r2SCAN run on Gd₃SbO₃ (C2/m) finished: largest atomic moment = 6.86 μB, magnetisation = 0.00 T, lead of parallel spins over the best other order = -9 meV per magnetic atom